DFT results

crystal & symmetry & case & method & result \\
\hline
Ag$_{2}$P$_{2}$O$_{7}$ & C2/m, no. 12 & shear strain of +2.25% between the [001] and [010] directions & MACE-MPA-0 (machine-learned potential) & lowest optical phonon at the zone centre (negative if imaginary) 16.79 cm⁻¹ \\
Cs$_{2}$KCuF$_{6}$ & Fm$\bar{3}$m, no. 225 & - & OFR2 & largest spin moment on one atom 1.089 μB \\